Simulation summary

With DFT-r2SCAN, we obtain for NbSi2 (P6222) (C40 structure, in tension along [2-1-10], other stresses relaxed) (remark: not checked against measurements) an engineering tensile strain at the peak stress of 17.5 %. With DFT-r2SCAN, we obtain for Fe (Im3̄m, #229) (stretched along [110], otherwise unconstrained) (remark: not checked against measurements; functionals differ widely for this metal; in PBEsol an instability sets in before the peak) an engineering tensile strain at the peak stress of 32.5 %. Calculations on HfB₂ (P6/mmm, #191) (AlB₂-type phase, stretched in the [101̄0] direction under uniaxial stress conditions) with RPBE (remark: not checked against measurements) yield an engineering tensile strain at the peak stress of 11.2 %. With DFT-PBEsol, we obtain for NiAl₃ (Pnma, #62) (cementite-type structure, axes c < a < b, in tension along [001], other stresses relaxed) (remark: not checked against measurements) an engineering tensile strain at the peak stress of 15 %. Calculations on Mo₃Al (Pm3̄n, #223) (Cr₃Si-type phase, stretched in the [100] direction under uniaxial stress conditions) with DFT-PBEsol (remark: not checked against measurements; in r2SCAN an instability sets in before the peak) yield an engineering tensile strain at the peak stress of 27.5 %. Calculations on Ge3N4 (P63/m) (β-Si3N4-type structure, in tension along [10-10], other stresses relaxed) with RPBE (remark: not checked against measurements) yield an engineering tensile strain at the peak stress of 21.2 %. Calculations on TiB₂ (P6/mmm, #191) (AlB₂-type phase, stretched in the [21̄1̄0] direction under uniaxial stress conditions) with RPBE (remark: not checked against measurements; in r2SCAN an instability sets in before the peak) yield an engineering tensile strain at the peak stress of 25 %. With DFT-r2SCAN, we obtain for NbAl₃ (I4/mmm, #139) (D0₂₂, ideal tension in [001], relaxed transverse and shear stresses) (remark: not checked against measurements; in r2SCAN an instability sets in before the peak) an engineering tensile strain at the peak stress of 25 %.